Simulation summary

With scalar-relativistic r2SCAN, we obtain for a pair of neutral O and Sb atoms in vacuum (lowest electronic state found, interaction energy divided by the bare nuclear Coulomb repulsion) (remark: not checked against measurements) a φ(r = 0.2 Å) of 0.259, a φ(r = 0.25 Å) of 0.200, a φ(r = 0.3 Å) of 0.157, a φ(r = 0.35 Å) of 0.127, a φ(r = 0.4 Å) of 0.105 and a φ(r = 0.45 Å) of 0.0867. Calculations on the reaction Ti(N(CH3)2)3Cp(g) + 2 SiH3N(CH3)2(g) → TiSi2(s) + 5 CH3NCH2(g) + 5/2 C2H4(g) + 3 H2(g) with ωB97M-V with measured sublimation enthalpies and rev-vdW-DF2's formation energy of the solid (remark: this method missed its lab check) yield a ΔH(298 K) of reaction of 5.61 eV. Calculations on the reaction MoBr4(g) + CH3OH(g) → Mo(s) + CO(g) + 4 HBr(g) with ωB97M-V with measured sublimation enthalpies (remark: this method missed its lab check) yield a ΔH(298 K) of reaction of 0.70 eV. With RPBE-D3(0) on r2SCAN+rVV10 geometries, we obtain for CO/porous graphene (one molecule, free-standing sheet, fused two-ring C10 unit removed, 8 rim atoms with one H each) (remark: r2SCAN+rVV10 missed its lab check on the few such cases measured; partly strain, at r2SCAN+rVV10's lattice constant; only a gas that has settled in a well meets a barrier) a permeation transition-state energy relative to the gas phase of -0.044 eV. With rev-vdW-DF2, we obtain for Rh(cyclo[CCHCHCHCH])(cod) adsorbed on Rh(211) (cod: 1,5-cyclooctadiene) (remark: this method missed its lab check) a ΔE_f (vs. Rh(s), CH4(g), H2(g)) of 10.19 eV. With scalar-relativistic Hartree-Fock, we obtain for a pair of neutral Be and Si atoms in vacuum (lowest electronic state found, relative to the separated-atom limit) (remark: not checked against measurements) an energy relative to the separated atoms at R = 0.25 Å of 934.8 eV, an energy relative to the separated atoms at R = 0.3 Å of 663.6 eV, an energy relative to the separated atoms at R = 0.35 Å of 478.7 eV, an energy relative to the separated atoms at R = 0.4 Å of 349.2 eV, an energy relative to the separated atoms at R = 0.45 Å of 257.9 eV and an energy relative to the separated atoms at R = 0.5 Å of 193.1 eV. With HSE06, we obtain for Sb at the Al position in wurtzite aluminium nitride (P6_3mc) (remark: the host's gap may be too narrow) an E(0/+2) - E_VBM of 3.22 eV and an E_CBM - E(0/+2) of 2.37 eV. With a mean-field microkinetic model on r2SCAN+rVV10//rev-vdW-DF2 (worse than guessing on published processes), we obtain for thermal ALD of NiSi2 on Si-terminated NiSi2(111) from NiCp2, then SiCl4, then H2 (doses: 10 Pa for 2 s then 100 Pa for 10 s then 100 Pa for 10 s, with 5 s purges) (remark: this model missed its lab check; growth from the precursor alone may be false; the model has no sink for the precursor's carbon, so any that stays limits growth; saturation is unsure, as dense layers rebuild the surface; no growth of NiSi2; that may be false, as this functional puts deposition too far uphill; not yet steady) a net Ni deposition per ALD cycle at 100 °C of 0.00 atoms/nm² and a net Si deposition per ALD cycle at 100 °C of 0.00 atoms/nm². With rev-vdW-DF2, we obtain for the reaction Al(dmap)* → Al* + dmap* on Ni(111) (dmap: 1-dimethylamino-2-propoxide) (remark: this method missed its lab check; DFT didn't follow the whole path) an E_a from the adsorbed reactant of 1.77 eV. Calculations on zinc blende AlN doped with 50% Y on the cation sites (fully relaxed, single Al24Y24N48 SQS) with r2SCAN (remark: not checked against measurements) yield an a-axis lattice parameter of 4.804 Å. Calculations on the reaction Si-N + H2 → Si-H + H-N of one molecule with one Si-N bond in amorphous Si40O40N18C10H14 cell representing SiOCN with 11 at.% H (typical-bond average, N = 3) with r2SCAN on r2SCAN+rVV10 geometries (remark: barely checked against measurements; the glass is a bond-switching model; probably about 0.2 eV too low, to judge by coupled cluster on molecules; at some sites the attacked bond doesn't fully break; at some sites a higher saddle may lie on the way) yield a reaction barrier measured from the free molecule and the empty glass of 2.72 eV and a transition-state energy above the molecule's lowest state beside the bond of 1.72 eV. With LDA, we obtain for anatase TiO2 with 2 Sr for Ti and 2 O vacancies in 8 formula units (lowest arrangement found, stress-free, space group P-1, the ideal anatase cell's axes a ≤ b, single domain at 0 K and fixed strain) (remark: the same calculation in r2SCAN+rVV10 missed its lab check; the anatase cell is probably only metastable; the anatase cell is partly reconstructed) a c-axis relative permittivity between −1 and +1 MV/cm of 15.6, an induced dipole moment per unit volume along c in a 1 MV/cm field of 1.29 μC/cm2 and a stored energy density U under an electric field of 1 MV/cm along c of 0.65 J/cm³.